Task: estimate the DFT-PBEsol result for a 2D form of ordered ZrS<sub>1.25</sub>Se<sub>0.75</sub> (biaxial strain ε<sub>∥</sub> = +1.6%).
Answer: valence band maximum below the vacuum level 6.0 eV

Task: estimate the DFT-PBE result for a 2D form of ordered Sn<sub>0.5</sub>Ge<sub>0.5</sub>O.
Answer: valence band maximum below the vacuum level 5.4 eV

Q: What does DFT-HSE06 give for a sheet of AgCrP2Se6 (+3.6% uniaxial strain in its plane, at right angles to a shortest lattice vector)?
A: The valence band maximum below the vacuum level is 6.1 eV.

Q: What does PBE+D3 give for a 2D form of ordered In<sub>0.75</sub>Ga<sub>0.25</sub>S (biaxial strain ε<sub>∥</sub> = +1%) (remark: doubtful)?
A: The valence band maximum below the vacuum level is 6.3 eV.

Q: What does DFT-PBEsol give for a 2D form of GeSb<sub>2</sub>Se<sub>2</sub>Te<sub>2</sub> (remark: doubtful)?
A: The valence band maximum below the vacuum level is 5.7 eV.

Task: estimate the DFT-PBE result for a sheet of InTe.
Answer: valence band maximum below the vacuum level 5.0 eV

Q: What does HSE06@PBE give for a 2D form of GeSb<sub>2</sub>Te<sub>4</sub> (uniaxial strain of +0.5% in the sheet plane, transverse to the shortest primitive vector) (remark: doubtful)?
A: The valence band maximum below the vacuum level is 4.7 eV.

Q: What does DFT-PBE give for a sheet of Cr2I2ClBr3 (+1% biaxial strain in its plane) (remark: doubtful)?
A: The valence band maximum below the vacuum level is 6.3 eV.

Q: What does HSEsol give for a sheet of InSbSTe2 (remark: doubtful)?
A: The valence band maximum below the vacuum level is 5.8 eV.

Q: What does DFT-r2SCAN give for a sheet of Sn2GeZnO4 (remark: doubtful)?
A: The valence band maximum below the vacuum level is 5.1 eV.

Q: What does HSE06@PBE give for a sheet of ZrSnS4 (-0.5% biaxial strain in its plane)?
A: The valence band maximum below the vacuum level is 7.1 eV.

Task: estimate the r²SCAN+D4 result for a 2D form of Sb<sub>2</sub>S<sub>3</sub> (biaxial strain ε<sub>∥</sub> = -2%).
Answer: valence band maximum below the vacuum level 6.3 eV

Q: What does DFT (LDA) give for a 2D form of Ga<sub>3</sub>As<sub>2</sub>N (keeping the Ga<sub>3</sub>P<sub>2</sub>N lattice)?
A: The valence band maximum below the vacuum level is 4.7 eV.

Q: What does DFT-PBEsol give for a 2D form of HfS<sub>2</sub>?
A: The valence band maximum below the vacuum level is 6.4 eV.

Q: What does DFT-PBEsol give for a sheet of Sb4Se5S (+1.6% uniaxial strain in its plane, at right angles to a shortest lattice vector)?
A: The valence band maximum below the vacuum level is 5.7 eV.

Q: What does DFT-PBE give for a sheet of MgSn2O3 (+1% uniaxial strain along a shortest lattice vector)?
A: The valence band maximum below the vacuum level is 4.9 eV.